DFT results

α-cristobalite SiO2(101) with 4.9 single silanols per nm², band of the bend of OH bonded to Mg and Si (one mode per cell) at the reacting site after the step O-SiMe3* + MgCp2 → O-Mg(C5H5)* + Si(C5H5)Me3 (earlier: SiMe3(NMe2) binds at O-H and loses NMe2 as HNMe2), 1.6 nm² cell by rev-vdW-DF2 (remark: not checked against measurements; the product may have lower forms) -> integrated IR absorption intensity per cell, polarised along the surface normal 48 km/mol